Simulation summary

crystal & case & functional & remark & transition level above valence band of amorphous InGaZn4O7 (+1/0) [eV] \\
\hline
O-deficient site (V_O) with added S close to the a-Al₂O₃/a-InGaZn₄O₇ interface & distance from interface 1 into the amorphous Al₂O₃: 0.2 Å & TASK & one site in one model; one charge is only metastable; the glass itself may hold the carrier; the same calculation in HSE06 missed its lab check & -0.13 \\